Calculated properties

amorphous In-Ga mixed oxide with a molar In-to-Ga ratio of 3:1, O atom (neighbours Ga at 1.88 Å (which has 4 O), Ga at 1.88 Å (3 O), In at 2.13 Å (6 O); 2.85 Å from the defect) at an O vacancy (charge +1; the missing O was bonded to 2 In and 1 Ga; nearest metals Ga at 1.8 Å, In at 2.1 Å, In at 2.7 Å, In at 2.9 Å and In at 3.7 Å); r²SCAN (remark: not checked against measurements; a learned potential made the glass; this form is never the stable one in HSE06); isotropic hyperfine interaction constant of the ¹⁷O nucleus: -63.8 MHz; smallest-magnitude principal component of the oxygen-17 hyperfine interaction: -51.4 MHz; ¹⁷O HFC tensor principal value of intermediate magnitude: -51.5 MHz; principal ¹⁷O HFCC (largest in magnitude): -88.7 MHz
Hf on W's site beside an adatom of H in free-standing monolayer 2H-WS2; rev-vdW-DF2 (remark: the same atoms are lower as another defect; not checked against measurements); binding energy E_b (positive = bound) for neutral pair from neutral constituents: 1.48 eV
Al at the coincidence interface of Mo(110) with TiN(001), one solute atom per 0.84 nm², matched at 12:10 surface cells, rotated by 26.2°, TiN strained by -1.9% and -4.1%; r²SCAN (remark: this method missed its lab check; an idealized interface, with no sites tried inside the TiN; the fracture surfaces are metastable); free-surface minus interface segregation energy per solute atom (Rice-Wang, negative = embrittling), with the solute on the Mo fracture surface: -1.00 eV; change in ideal work of separation per area, solute remaining on the Mo surface: -0.19 J m⁻²
gas-phase reaction Hf(NMe2)3(OtBu) → Hf(NMe2)3 + OtBu; a collision-limit estimate on PBE0-D3(BJ) (remark: not checked against measurements); upper bound on log10(k∞/s⁻¹) at 200 °C: -35.6; upper bound on log10(k∞/s⁻¹) at 300 °C: -26.0; upper bound on log10(k∞/s⁻¹) at 400 °C: -19.2
the gas-phase dissociative electron attachment e⁻ + BMe2(OiPr) → BMe2⁻ + OiPr; r2SCAN-D4//ωB97X-D3(BJ) (remark: not checked against measurements); minimum energy thermochemically required for the reaction at 0 K: 5.69 eV
bare Mo(110), C atom (in C10H14CuO4; bonded to O and 2 C, and to 2 Mo of the surface) of the adsorbed product of the step Cu(acac)2 → Cu(acac)* + acac*, coverage 0.89 per nm²; r2SCAN+rVV10 (remark: the product may have lower forms); bond distance R(C–O): 1.45 Å; bonded C–C distance: 1.52 Å; shortest C(adsorbate)–Mo(surface) bond length: 2.44 Å; longest C–Mo bond length to the surface: 2.50 Å; vertical offset Δz from the highest non-H atom of the pre-adsorption surface: 2.0 Å
rutile TiO2 with 1 Sr for Ti and 2 Ta for Ti in 8 formula units, lowest arrangement found, stress-free, space group Cm, the ideal rutile cell's axes a ≤ b; r2SCAN+rVV10 (remark: not checked against measurements; undoped rutile TiO2 comes out much too soft; includes local shifts around the defects); mean polar off-centring of titanium along the a axis: 0.057 Å; average polar displacement of Ti along b: 0.057 Å; mean polar displacement Δ_Ti along c: 0.016 Å
α-quartz GeO2, hydrogen substituting for oxygen (H_O); r2SCAN with HSE06 band edges (remark: a further charge may be stable; this method missed its lab check); maximum stable charge state, q_max: 1 e; lowest stable net charge: -1 e